According to optB86b-vdW, Pd₅Te (C2/m, #12) has a density of electronic states g(E) within roughly 0.4 eV on either side of the Fermi level of 0.640 states/eV per atom.

At the DFT (r2SCAN) level, Cd₆SSeTe₄ (P3m1, #156) shows a computed maximum gap around the Fermi energy of 0.699 eV and a computed E_gap (HOMO-LUMO) of 0.699 eV.